TASK run on Si substituting for C near the SiO₂/4H-SiC interfaces on the (0001) and (000-1) faces, model 3, SiO₂ on C-face 4H-SiC(0001̄), interface 2, 5.8 Å deep in the 4H-SiC, site with 4 Si neighbours (remark: one site in one model; one charge is only metastable; the same calculation in HSE06 missed its lab check) finished: ε(+2/+1) − E_VBM, 4H-SiC = -0.40 eV